Computed values

PBEsol predicts that MnFe3Ni3Co in #25 (superlattice with a 2 + 2 repeat) has a formation enthalpy of 0.08 eV/atom.
PBE+D3(BJ) predicts that a two-dimensional structure of SnTe2 (bilayer, parallel stacking, Te above subsurface Te) has a work function Φ of 4.91 eV.
PET-MAD-S 1.6 (machine-learned potential) gives InGaSb2 in #156 (superlattice with a 3 + 3 repeat) a formation enthalpy of -0.20 eV/atom.
r²SCAN gives InAlAs2 in #26 an average volume per atom of 25.5 Å^3/atom.
revPBE gives WMoNi6 in #187 a DOS within ~0.4 eV of E_F of 0.949 states/eV per atom.
WC predicts that cubic perovskite MgAgF3 in #221 (remark: doubtful) has a direction-averaged hole mass m_h (harmonic mean) of 2.929 m₀.
r²SCAN+rVV10 predicts that a sheet of BP (two layers, turned 180°, B over B) has a conduction band minimum below the vacuum level of 4.69 eV.
rVV10 predicts that a two-dimensional structure of Bi2Te2S (2L, parallel orientation, Te eclipsing Te) has a conduction band minimum below the vacuum level of 4.64 eV.
PBE gives Hf5Ti5Nb2 in #6 (superlattice with a 1 + 1 repeat) an average volume per atom of 19.6 Å^3/atom.
HSE06@PBE gives a two-dimensional structure of In2SeS (two monolayers stacked with a 180° twist, selenium above indium) a calculated bandgap energy of 1.84 eV.
r²SCAN predicts that Pb3CdTe2Se2 in #11 (superlattice with a 2 + 2 repeat) has an average volume per atom of 30.5 Å^3/atom.
PBEsol gives Ba2ZrTiO6 in Pmm2 a formation enthalpy of -3.29 eV/atom.
MACE-MPA-0 (machine-learned potential) gives HfTiCN in #156 (superlattice with a 1 + 1 repeat) an average volume per atom of 11.1 Å^3/atom.
MACE-MPA-0 (machine-learned potential) predicts that MgCdSi2As2P2 in #5 (superlattice with a 1 + 1 repeat) has an average volume per atom of 22.8 Å^3/atom.
PET-OMAD-S (machine-learned potential) predicts that W3Re in #10 has an average volume per atom of 15.4 Å^3/atom.
revPBE predicts that GaP has a CBM effective mass of 0.09 m₀. In experiments on it, the electron mass is 0.35 m_e (zincblende).
LDA gives BaSrMn2O6 in #164 (superlattice with a 2 + 2 repeat) (remark: not the ground state) a maximum local spin moment of 2.566 μB.
LDA predicts that rock-salt HfN in Fm-3m has a DOS within ~0.4 eV of E_F of 0.287 states/eV per atom.
PBE+D3(BJ) predicts that a two-dimensional structure of MoSe2 (2L, parallel orientation, Se eclipsing Se) has an interlayer binding energy E_b of the two sheets of 0.349 J/m2.
HSE06@PBE gives cubic perovskite CsPbF3 a calculated bandgap energy of 3.97 eV.
r²SCAN gives La2Pt2SiGe in Pmm2 (2 + 2 superlattice) a formation enthalpy of -1.25 eV/atom.
LAK gives AlCNi3 in Pm-3m (remark: doubtful: it includes the strain energy of another functional's geometry) a formation enthalpy of -0.08 eV/atom.
PBEsol gives HfZrV4 in Pmma (2 + 2 superlattice) (remark: doubtful: it relaxed to a cell whose proportions differ from the given one's by over 8%) an average volume per atom of 15.8 Å^3/atom.
r²SCAN gives LaYO3 in #156 (superlattice with a 1 + 1 repeat) a calculated bandgap energy of 4.48 eV.